Crystal  Symmetry  Functional  Cell volume per atom [Å3/atom]
Sn2AgEr  P4/mmm, tetragonal  r2SCAN+rVV10  22.6